First-principles data

GGA-PBEsol predicts that Pd (palladium) (Fm3̄m) has a cell length a of 3.877 Å. Measurements on it find a = 3.89 Å (fcc, 298 K). GGA-PBE predicts that a Hf-for-Ti substitution in C54 titanium disilicide (Fddd) (site fraction 1/12) has a cell length a of 4.826 Å, a lattice parameter b of 8.296 Å, a c lattice constant of 8.598 Å, an average distance from the impurity site to the 10 nearest atoms of 2.741 Å and a volume change per atom of 1.303 %. GGA-PBE predicts that As₂B₃Sb (Cm) has a cell length a of 6.096 Å, a lattice parameter b of 10.56 Å and a c lattice constant of 6.096 Å. GGA-PBE gives AlPO4 (P21) a cell length a of 5.101 Å, a lattice parameter b of 8.481 Å, a c lattice constant of 5.171 Å, a theoretical density of 2.080 g cm⁻³, a β angle of the conventional unit cell of 119.5 ° and a minimum distance between any two atoms of 1.529 Å. Experiment gives AlPO4 (berlinite, hexagonal, P3121) a density of 2.618 g/cm³ (X-ray). GGA-PBEsol gives MgZnO2 (Cm) a cell length a of 16.87 Å, a lattice parameter b of 3.268 Å and a c lattice constant of 5.165 Å. GGA-PBEsol gives Br substituting for Cl in H12CrN4Cl2I (C2/m) (1 in 4) a cell length a of 9.229 Å, a lattice parameter b of 8.102 Å, a c lattice constant of 7.588 Å, an average distance from the impurity site to the 3 nearest atoms of 2.366 Å and a volume change per atom of 0.868 %. r2SCAN meta-GGA gives a S-for-N substitution (site 2 of 3) in CHfN₃Zr₃ (R3m) (site fraction 1/12) a cell length a of 3.278 Å, a c lattice constant of 32.39 Å, an average distance from the impurity site to the 6 nearest atoms of 2.507 Å and a volume change per atom of 3.018 %. r2SCAN meta-GGA gives ordered Hf₀.₁₂₅Zr₀.₈₇₅N (C2/m) a cell length a of 11.22 Å, a lattice parameter b of 6.467 Å and a c lattice constant of 5.608 Å.